DFT results

crystal	symmetry	functional	result
In5AgY6	Cmmm	r2SCAN meta-GGA	a-axis length 5.305 Å; lattice parameter b 15.93 Å; cell length c 7.428 Å; theoretical density 6.431 g/cm3; mean nearest-neighbour (NN) spacing 3.204 Å
TaNbGe	I4/mmm	r2SCAN meta-GGA	a-axis length 3.819 Å; cell length c 14.24 Å; theoretical density 11.08 g/cm3; mean nearest-neighbour (NN) spacing 2.668 Å